| crystal | symmetry | case | functional | remark | E_surf [J/m²] |
|---|---|---|---|---|---|
| hexagonal TaVB4 (11-20) surface | No. 191 | slab thickness = 4.6 Å | HSE06 hybrid DFT | doubtful: it includes the strain energy of another functional's geometry | 3.16 |